DFT results

In₃AlAs₄ in R3̄m, No. 166 / MS-B86bl (remark: doubtful: it includes the strain energy of another functional's geometry) / formation enthalpy: -0.1 eV per atom
RbSbV₂O₆ in I4̄2m, No. 121 / WC / theoretical electronic band gap: 0.0 eV
La₂Ni₄CoSi₃ in P4̄m2, No. 115 / SevenNet-l3i5 (machine-learned potential) / formation enthalpy: -0.6 eV per atom
Hg₄ZnSeTe₄ in R3m, No. 160, +0.5% [0001] uniaxial strain / r2SCAN meta-GGA / avg. transverse strain ε_T: -0.147 %
Ba₆Bi₃N₂ in I4/mmm, No. 139, +1% [110] uniaxial strain / r2SCAN meta-GGA / volume per atom: 38 A^3/atom
CdSnGePAs in P1, No. 1 / r2SCAN+rVV10 / formation enthalpy: -0.1 eV per atom
Ru₉Pt in P6̄m2, No. 187, +3.6% shear, axes [11̄00] and [112̄0] / MACE-MPA-0 (machine-learned potential) / strain energy: 12.31 meV atom⁻¹ / shear stress component: 7.753 GPa
LiAl2NbO6 in R3 / DFT (PBEsol) / volume per atom: 9 A^3/atom
Ca2ScBiO6 in Fm-3m / DFT (PBEsol) / volume per atom: 14 A^3/atom
C₃₄H₂₀F₄O₂ in P1̄, No. 2, under 3 GPa / r2SCAN+rVV10 (remark: doubtful) / hole effective mass (harmonic mean over directions): 1.340 mₑ
InAl₃PAs₃ in Pmm2, No. 25, -2.4% [001] uniaxial strain / MACE-MPA-0+D3(BJ) (machine-learned potential) / strain energy: 2.092 meV atom⁻¹ / uniaxial stress (tension positive): -1.154 GPa
CrGeAl₂ in I4/mmm, No. 139 / DFT (PBEsol) / density of electronic states g(E) within roughly 0.4 eV on either side of the Fermi level: 0.572 states/eV per atom / highest spin magnetic moment among all atomic sites: 2.051 μB
CoPdZnO₄ in Imma, No. 74 / PET-OMat-S (machine-learned potential) / shear modulus (VRH average): 53.76 GPa / isotropic Young's modulus in the Voigt–Reuss–Hill (VRH) scheme: 145.0 GPa / Poisson's ratio (Hill): 0.348 / v_L (polycrystal): 5.981 km s⁻¹ / aggregate shear-wave velocity V_S: 2.885 km s⁻¹ / Debye temperature derived from elastic moduli: 436.4 K
YZnPb in P63/mmc / DFT (PBEsol) (remark: without LO-TO splitting) / maximum zone-center phonon frequency (no LO-TO splitting): 194 cm-1
AuCoO₂ in P6₃/mmc, No. 194 / MS-PBEl / theoretical direct gap E_g,dir: 1.291 eV
Ba₂IrAu in R3m, No. 160 / revTPSS / ⟨v_F⟩: 2.221 10⁵ m/s
TiTaNiAl₅ in P4/mmm, No. 123 / HSE06 hybrid DFT (remark: doubtful) / shear modulus (VRH average): 64.97 GPa / isotropic Young's modulus in the Voigt–Reuss–Hill (VRH) scheme: 165.1 GPa / stiffness matrix element C11: 170.7 GPa / stiffness matrix element C12: 106.8 GPa / stiffness matrix element C13: 77.62 GPa / stiffness matrix element C33: 215.3 GPa
MgAuZn₂Ge in I4mm, No. 107 / HSE06 hybrid DFT / density of electronic states g(E) within roughly 0.2 eV on either side of the Fermi level: 0.235 states/eV per atom
NaGaS₂ in I4̄2d, No. 122 / PET-OMAD-S (machine-learned potential) / shear modulus (VRH average): 13.92 GPa / isotropic Young's modulus in the Voigt–Reuss–Hill (VRH) scheme: 36.82 GPa / stiffness matrix element C11: 75.52 GPa / stiffness matrix element C12: 28.77 GPa / stiffness matrix element C13: 29.12 GPa / stiffness matrix element C33: 29.71 GPa
TaAg in Pm-3m / SCAN / reflectance (589 nm): 53.58 % / index of refraction at 589 nm: 2.646 / extinction coefficient κ (λ = 589 nm): 3.083 / index of refraction at 193 nm: 2.398 / extinction coefficient κ (λ = 193 nm): 2.241
Sc₂MnRh₃ in P3̄m1, No. 164 / DFT-LDA / density of electronic states g(E) within roughly 0.2 eV on either side of the Fermi level: 0.316 states/eV per atom / spin polarization around the Fermi energy: 21.60 % / highest spin magnetic moment among all atomic sites: 3.586 μB
Al₆Si₅ in R3̄c, No. 167, under 15 GPa / HSE06 hybrid DFT / volume per atom: 17 A^3/atom
Ba₂Pt₃CuSn₄ in P4̄m2, No. 115, +3% [001] uniaxial strain / DFT (PBEsol) / volume per atom: 24 A^3/atom
MgAg2SiTe4 in I-42m / PET-OMAD-S (machine-learned potential) / shear modulus (VRH average): 15.77 GPa / isotropic Young's modulus in the Voigt–Reuss–Hill (VRH) scheme: 42.22 GPa / stiffness matrix element C11: 60.06 GPa / stiffness matrix element C12: 42.69 GPa / stiffness matrix element C13: 33.46 GPa / stiffness matrix element C33: 55.96 GPa
Zr₂PdMn₃Al₂ in P3m1, No. 156, FM spin arrangement / HSE06 hybrid DFT / net spin moment: 1.3 μB per atom
Gd₃O in P6₃22, No. 182 / r2SCAN meta-GGA / volume per atom: 24 A^3/atom
Au₂CuAgIn₄Te₈ in Amm2, No. 38, (001) in-plane biaxial strain of +3%, no out-of-plane cell relaxation / N12 / strain energy: 14.84 meV atom⁻¹ / mean in-plane stress σ_∥ (positive = tensile): 2.449 GPa
HgPb4S3Se2 in I4/mmm / DFT (PBEsol) / formation enthalpy: -0.4 eV per atom
KScTe₂ in R3̄m, No. 166, using the RbScTe₂ cell parameters / MS1 / theoretical direct gap E_g,dir: 1.804 eV
MgCd₂Hg₂Te₅ in I4̄m2, No. 119, +1% [001] uniaxial strain / HSE06 hybrid DFT / volume per atom: 35 A^3/atom
RaBi₂O₆ in P3̄1m, No. 162 / LAK / effective mass of electrons: 0.39 mₑ
Ag₂Cd₃Sn in C2/m, No. 12, using the Ag₂In₃Sn cell parameters / r2SCAN meta-GGA / mean NN distance: 3.001 Å / mean bond length between the Cd site and its 12 nearest neighbours: 3.189 Å